Formula  System  Functional  Deformation energy of the surface [eV]  Deformation energy of the adsorbate [eV]  Interaction energy of the deformed adsorbate and surface [eV]  Nonlocal dispersion term of the adsorption energy [eV]  Zero-point energy change on adsorption [eV]  Highest harmonic wavenumber of the adsorbate [cm-1]
AlMe adsorbed on α-cristobalite SiO2(101) with 4.9 single silanols per nm²  coverage 0.61 per nm², intact  r2SCAN+rVV10  0.36  0.01  -1.26  -0.18  0.08  3060